First-principles data

Formula	Case	Functional	Lowest unoccupied orbital energy of the slab on the vacuum scale after the step, once any gaseous product has left [eV]
α-cristobalite SiO₂(101) surface with 4.9 single silanol groups/nm²	reaction O-BH2* + NH3 → O-BH(NH2)* + H2 (co-reactant's ligand exchange; following O-H* + BH3 → O-BH2* + H2; the grafted B is bonded to one O of the surface), 1.63 nm² cell	HSE06-D3(BJ)//r2SCAN+rVV10	-1.11